Q: What does DD-r²SCANH give for MgAl2SiC3 [Pmn21, No. 31]?
A: The calculated electronic band gap is 3.10 eV.

Task: estimate the HSE06 hybrid DFT result for strontium calcium orthosilicate [Pnma, No. 62].
Answer: formation enthalpy -3.15 eV/atom

Q: What does r2SCAN meta-GGA give for ruthenium dinitride [Pnnm, No. 58]?
A: The average volume per atom is 9.0 Å³/atom.

Task: estimate the r2SCAN meta-GGA result for holmium dititanate pyrochlore.
Answer: average volume per atom 11.6 Å³/atom

Task: estimate the r2SCAN meta-GGA result for Lu2UO6 [P42/mnm].
Answer: calculated electronic band gap 2.24 eV

Q: What does HSE06 hybrid DFT give for KMgAl3N4 [P-1]?
A: The total magnetic moment per atom is 0.00 μ_B/atom.

Task: estimate the r²SCANh result for KMoO2 [R-3m].
Answer: largest atom-resolved magnetic moment 1.65 Bohr magnetons and Js 0.00 T

Task: estimate the r2SCAN meta-GGA result for CsCu2VSe4 [Ama2, No. 40] (elements: metals).
Answer: formation energy of the most stable exchange antisite pair 2.33 eV

Q: What does r²SCAN+U give for the (100) facet of Ni16CoSi7O32 [P-43m, No. 215]?
A: The surface energy σ is 1.53 J m-2.

Task: estimate the r2SCAN meta-GGA result for Li4Sc3Zr7Ir8Cu3Sn6Sb4 [Pm].
Answer: tensile modulus 175 GPa

Task: estimate the r2SCAN meta-GGA result for Na2LiBa4AgTe4F4 [P222].
Answer: average volume per atom 26.3 Å³/atom

Task: estimate the r²SCAN+D4 result for the (0001) surface of Bi4Se2S [R-3m].
Answer: surface energy σ 0.17 J m-2

Task: estimate the DFT (PBEsol) result for LaCoAl [C2/m, No. 12].
Answer: modulus of rigidity 37 GPa and tensile modulus 96 GPa

Q: What does r2SCAN meta-GGA give for Tl2OsO5 [P21/c, No. 14]?
A: The formation enthalpy is -0.99 eV/atom.

Q: What does r2SCAN meta-GGA give for BaCa3La6Sc4Mg6Ge10H6 [P4mm, No. 99]?
A: The modulus of rigidity is 40 GPa and the tensile modulus is 97 GPa.

Q: What does r2SCAN meta-GGA give for Ca5MgMn11BeP12 [P1, No. 1]?
A: The average volume per atom is 18.9 Å³/atom.